Computed values

Within PBEsol ΔSCF on r2SCAN+rVV10 geometries, an O atom (bonded to O and Si of the surface) of adsorbed atomic O on α-quartz SiO2(0001) with 9.7 geminal silanols per nm² (coverage 0.70 per nm²) (remark: not checked against measurements; at best metastable, as a reacted form is lower; a bond of the surface opens; less sure, as electrons probably drifted into a level that the hole pulls down) is found to have an oxygen 1s core-electron binding energy shift (ΔCEBE) from O bonded to 2 H in gaseous H2O of -0.96 eV.

The reaction [C6H17NSi2]H* + Hf(NMe2)4 → [C6H17NSi2]Hf(NMe2)3* + HNMe2 (Hf(NMe2)4 = tetrakis(dimethylamido)hafnium) at a full inhibitor layer of hexamethyldisilazane (bound by SiMe3(NHSiMe3) → Si2C6H18N* + ½ H2; 2.0 per nm²) on bare W(110) (1.48 nm² cell) was studied in r2SCAN+rVV10, where its QTAIM charge of the reacting H atom at the transition state equals 0.46 e and its QTAIM charge of the reacting Hf atom at the transition state equals 2.46 e.

Within DFT-r2SCAN, an O atom (bonded to 1 Ga and 3 Zn; 2.91 Å from the defect) at an O vacancy holding one H (charge +1; as H on metal; the missing O was bonded to 1 In and 2 Zn; nearest metals Zn at 1.5 Å, Zn at 1.6 Å, In at 2.5 Å, Ga at 2.9 Å and Zn at 3.4 Å) in low-density amorphous InGaZnO4 (5.53 g/cm³) (remark: such values missed their lab check; a learned potential made the glass) is found to have a NQCC C_Q for ¹⁷O of 1.55 MHz and an electric field gradient asymmetry parameter of 0.62.

the gas-phase reaction Hf(CH3)2Cp2 + Si(OH)(OSiH3)3 → Hf(CH3)Cp2(OH) + Si(CH3)(OSiH3)3 (second reactant: a molecular model of a lone silanol; surface modeled: silica) was studied in PW6B95-D3(BJ)//ωB97X-D3(BJ) (remark: not checked against measurements), where its 298 K activation enthalpy for the singlet channel measured from the separated-reactant asymptote equals 34.8 kJ/mol.

the Ti(HI)(NH) adsorbate on the N/Ti-terminated TiN(100) facet was studied in RPBE//rev-vdW-DF2 (remark: the same calculation in rev-vdW-DF2 missed its lab check), where its energy of formation from Ti(s), HI(g), NH3(g) and H2(g) equals 0.71 eV.

Within detailed balance with unit sticking on RPBE//rev-vdW-DF2, AlH2Cp adsorbed on Al/Ir-terminated IrAl(110) (remark: the same calculation in rev-vdW-DF2 missed its lab check on binding energies; a bond is so stretched that an adsorbate may be little more than its pieces) is found to have a desorption rate constant at 200 °C, log10(k/s⁻¹) of -7.2, a desorption rate constant at 300 °C, log10(k/s⁻¹) of -2.5 and a desorption rate constant at 400 °C, log10(k/s⁻¹) of 0.7.

P42/nmc tetragonal Hf0.5Zr0.5O2, Mg on 6.25% of cation sites, compensating O vacancies on 3.12% of O sites (polar-phase (111) in-plane lattice, ε∥ = 0%, this phase in its lowest-energy epitaxial orientation, single quasirandom Hf15Zr15Mg2O62 supercell) was studied in HSE06 on r2SCAN+rVV10 geometries (remark: not checked against measurements; the tetragonal cell is distorted, and is tetragonal only on average), where its calculated Eg (counting any defect levels) equals 5.77 eV.

Within HSE06-D3(BJ)//r2SCAN+rVV10, the reaction N-AlMe2* + NH2 → N-AlMe(CH2)* + NH3 (hydrogen abstraction by a radical; following N-H* + AlMe3 → N-AlMe2* + CH4; the grafted Al is bonded to one N and one NH2 of the surface) on AlN(10-10) terminated by Al–NH2 and N–H groups (one per surface Al and N, respectively) (0.93 nm² supercell) is found to have a calculated thin-slab band gap with surface states for the starting surface of 4.93 eV, a top of the slab's occupied states referenced to vacuum before the step of -6.18 eV, an E_LUMO of the slab vs. vacuum (before the step) of -1.25 eV, a calculated thin-slab band gap including surface states at the transition state of 3.06 eV, a calculated HOMO–LUMO gap of the thin slab after reaction (including surface states, any gaseous by-product removed) of 3.61 eV and an E_HOMO − E_vac of the slab after the reaction step with any gaseous product removed of -5.82 eV.